Simulation summary

Crystal; Space group; Theory; Remark; Result
Th₂Tl₂Au₂SeS₅; Amm2; r2SCAN; doubtful: it includes the strain energy of another functional's geometry; formation energy from the elements -1.2 eV atom⁻¹
CaZnOS; P6₃mc; PBEsol; -; average volume per atom 17 Å3/atom